DFT results

Ti₂Mg₂SrO₇ [Imm2], neutral oxygen vacancy defect (Vac_O) (next to 1 Mg and 2 Ti), 24-atom cell, from the pure elements by r2SCAN+D3(BJ) -> defect formation energy 6.2 eV
MgZrSi2O7 [C2], neutral Si vacancy, 33-atom cell, from the pure elements by hybrid DFT (HSE06) (remark: doubtful: it includes the strain energy of another functional's geometry) -> defect formation energy 15.4 eV
B₄PAsSb₂ [I4̄2m], neutral antimony antisite on the phosphorus site (Sb_P), 40-atom cell, from the pure elements by r2SCAN+D3(BJ) (remark: doubtful: it includes the strain energy of another functional's geometry) -> defect formation energy 1.5 eV
Sc₄CN [P2/m], neutral carbon antisite on the nitrogen site (C_N), 24-atom cell, from the pure elements by SevenNet-l3i5 (machine-learned potential) -> defect formation energy 2.6 eV
Ti3TaRu4 [P4/mmm], neutral Ta-on-Ti antisite (8-fold site), 32-atom cell, from the pure elements by DFT (r2SCAN) -> defect formation energy 0.9 eV
CuPd₂Mg [P4/mmm], neutral magnesium vacancy defect (Vac_Mg), 32-atom cell, from the pure elements by DFT (PBEsol) -> defect formation energy 2.6 eV
AlTi₂N [R3m], neutral native aluminum interstitial (Alᵢ), 28-atom cell, from the pure elements by DFT (r2SCAN) (remark: doubtful: the cell, or its vacuum, may be too small for this result) -> defect formation energy 1.7 eV
Ag₂BaGeS₄ [I222], neutral sulfur vacancy defect (Vac_S), 32-atom cell, from the pure elements by vdW-DF2 (remark: doubtful: it includes the strain energy of another functional's geometry) -> defect formation energy 1.1 eV